amorphous SiO₂/HfO₂ gate stack with 50% Ba–50% Sm oxide dipole layer by r²SCAN (remark: a learned potential made the glass) -> ΔVT -0.928 V, change in thickness on adding the layer 2.99 Å, (E − E_crystalline oxide) per cation -0.857 eV
amorphous SiO₂/HfO₂ gate stack with 50% Al–50% La oxide dipole layer by r²SCAN (remark: a learned potential made the glass) -> ΔVT -0.405 V, change in thickness on adding the layer 2.48 Å, (E − E_crystalline oxide) per cation -0.115 eV
amorphous SiO₂/HfO₂ gate stack with 50% Al–50% Ba oxide dipole layer by r²SCAN (remark: a learned potential made the glass) -> ΔVT -0.695 V, change in thickness on adding the layer 2.52 Å, (E − E_crystalline oxide) per cation -0.731 eV
stack with Gd oxide between amorphous SiO₂ and amorphous HfO₂ by r²SCAN (remark: a learned potential made the glass) -> ΔVT -0.396 V, change in thickness on adding the layer 2.65 Å, (E − E_crystalline oxide) per cation -0.181 eV